Au3Y2Ca2 (space group R-3m) was studied in r2SCAN, where its ε2^inter(0.5 eV) equals 63, its ε2^inter(0.75 eV) equals 54, its ε2^inter(1 eV) equals 39, its ε2^inter(1.25 eV) equals 27, its ε2^inter(1.5 eV) equals 18 and its ε2^inter(2 eV) equals 6.9.